compound & symmetry & case & theory & result \\
\hline
La-Au-Ag compound LaAu4Ag2 & No. 139 & - & rev-vdW-DF2 & electronic DOS in a window of about ±0.4 eV centered on the Fermi energy 0.474 states/eV per atom \\
NbMo4 & I4/m & (100) surface, 7.1 Å film & r2SCAN & WF 4.23 eV \\
As3O24Sb5Zn12 & No. 1 & - & PBEsol & bulk elastic modulus 22 GPa \\
Ru-Zn-Sn compound RuZnSn4 & No. 140 & neutral tin-on-zinc antisite, 24-atom cell & HSE06 & electronic DOS in a window of about ±0.4 eV centered on the Fermi energy 0.321 states/eV per atom \\